First-principles data

With HSE06 ΔSCF on r2SCAN+rVV10 geometries, we obtain for a surface Ti atom (bonded to 4 O, and to 2 F of the adsorbate; 1.2 Å below the adsorbate-free surface's top heavy atom; Ti-O 1.82 to 2.00 Å, Ti-adsorbate F 1.87 to 2.13 Å) beside reacted MoF6 (split into F4MoO (with O from the slab, on O and Ti) and 2 × F (on Ti)) on bare rutile TiO2(110) (coverage 0.87 per nm²) (remark: its lab check passed, but had no case like this; other products may be lower; less sure, as electrons probably drifted into a level that the hole pulls down; less sure for a transition metal in a compound) a core-level Ti 2p3/2 binding-energy shift (relative to the substrate's own line) of 0.57 eV.